Simulation summary

a shorted capacitor of polar (Pca21) ZrO2 (001) between Ti-ended TiN(111) electrodes, 8 cation planes thick, rock-salt TiN strained to fit the film, abrupt single-domain model, polarization counted from cubic fluorite, with 1/2 N added for each outermost cation at its top interface by RPBE on r²SCAN+rVV10 geometries (remark: not checked against measurements) => excess energy of the P↑ state over the P↓ state -0.22 J/m2
polar tetragonal (P4mm) PbZr0.5Ti0.5O3(001) slab between the (001) faces of two short-circuited palladium electrodes, 16 cation planes thick, ending in (Zr,Ti)O2 below and PbO above, ordered alloy, fcc Pd strained to fit the film, single domain by r²SCAN+rVV10 (remark: not checked against measurements; an interface reacted) => excess energy of the P↑ state over the P↓ state -1.09 J/m2, first-order offset voltage applied to the top electrode to make P_up and P_down equally stable 0.68 V
zero-bias MIM junction of FE ZrO2(111) (Pca2_1) with Ru(0001) on both sides, 6 cation planes thick, hcp Ru strained to fit the film, abrupt single-domain model, polarization counted from cubic fluorite, with 1 O added for each outermost cation at its top interface by PBEsol with a finer k-mesh on r²SCAN+rVV10 geometries (remark: not checked against measurements) => excess energy of the P↑ state over the P↓ state -0.39 J/m2
a shorted capacitor of polar (Pca21) HfO2 (111) between Ru(0001) electrodes, 6 cation planes thick, hcp Ru strained to fit the film, abrupt single-domain model, polarization counted from cubic fluorite, with 1/2 N added for each outermost cation at its top interface by PBEsol with a finer k-mesh on r²SCAN+rVV10 geometries (remark: not checked against measurements) => excess energy of the P↑ state over the P↓ state -0.41 J/m2
a shorted capacitor of wurtzite Al0.67Sc0.33N (0001) on Pt(111) and under Hf-ended HfN(111), 8 cation planes thick, ordered alloy with zigzag chains of the rarer cation, fcc Pt and rock-salt HfN strained to fit the film, abrupt single-domain model by LDA on r²SCAN+rVV10 geometries (remark: not checked against measurements) => excess energy of the P↑ state over the P↓ state 1.95 J/m2
(001)-oriented ferroelectric PbZr0.5Ti0.5O3 film (P4mm) sandwiched between short-circuited TiN(001) electrodes, 16 cation planes thick, ending in (Zr,Ti)O2 below and PbO above, ordered alloy, rock-salt TiN strained to fit the film, abrupt single-domain model by RPBE on r²SCAN+rVV10 geometries (remark: not checked against measurements; the electrode is strained by up to 5.5%) => excess energy of the P↑ state over the P↓ state 0.14 J/m2
shorted FeCAP made of (001)-oriented Pca21 Hf0.5Zr0.5O2 and (111)-oriented, tantalum-terminated TaN electrodes, 8 cation planes thick, ordered alloy, rock-salt TaN strained to fit the film, abrupt single-domain model, polarization counted from cubic fluorite, with 1/2 O added and 1/2 H added for each outermost cation at its top interface by PBEsol on r²SCAN+rVV10 geometries (remark: not checked against measurements; an electrode reconstructed) => excess energy of the P↑ state over the P↓ state 0.12 J/m2